Computed values

Crystal	Case	Theory	Remark	Shortest bond from adsorbate S to surface Ta [Å]
atomic S adsorbed on bare cubic TaN(100), distorted	coverage 0.65 per nm²	rev-vdW-DF2	the thin slab distorts; the surface is metastable, as it has a lower form	2.18